additional O atom in a-W39Si23N38, mean over cells, without zero-point energy | PBEsol on rescaled r2SCAN geometries (remark: not checked against measurements; a cell of the glass isn't fully settled; the settled glass's own saddles weren't calculated, which makes the barrier unsure; a lower path may have been missed; for H in metallic glasses such barriers are mostly above the measured ones; a learned potential made the glass) | permeation activation energy (per atom, referenced to gas-phase triplet O2) -0.65 eV
additional C atom in a-Ta4N, in one cell, at the highest saddle of the easiest endless path, with nearby atoms Ta 2.00, Ta 2.04, Ta 2.08, Ta 2.11 Å away, without zero-point energy | PBEsol on rescaled r2SCAN geometries (remark: not checked against measurements; for H in metallic glasses such barriers are mostly above the measured ones; a learned potential made the glass) | permeation barrier per C atom with respect to diamond 1.11 eV | diffusion barrier 2.73 eV
an extra He atom in amorphous TaN, in one cell, at the highest saddle of the easiest endless path, with nearby atoms Ta 1.81, Ta 2.00, N 2.08 Å away, without zero-point energy | RPBE on rescaled r2SCAN geometries (remark: not checked against measurements; for H in metallic glasses such barriers are mostly above the measured ones; a learned potential made the glass) | apparent activation energy of He permeation per atom, gas-phase reference 3.78 eV | diffusion barrier 2.68 eV
an extra B atom in amorphous Ti42Si8N50, in one cell, at the highest saddle of the easiest endless path, with nearby atoms N 1.39, Si 1.90, Si 2.14, Ti 2.15 Å away, without zero-point energy | PBEsol on rescaled r2SCAN geometries (remark: not checked against measurements; a cell of the glass isn't fully settled; the settled glass's own saddles weren't calculated, which makes the barrier unsure; for H in metallic glasses such barriers are mostly above the measured ones; a learned potential made the glass) | Q_perm per atom, from α-rhombohedral B 1.89 eV
an extra C atom in amorphous TaC, in one cell, at the highest saddle of the easiest endless path, with nearby atoms C 1.39, Ta 2.02, Ta 2.05, Ta 2.31 Å away, without zero-point energy | PBEsol on rescaled r2SCAN geometries (remark: not checked against measurements; exchange with the host's own atoms wasn't searched, and may be easier; for H in metallic glasses such barriers are mostly above the measured ones; a learned potential made the glass) | permeation barrier per C atom with respect to diamond 2.71 eV | diffusion barrier 2.76 eV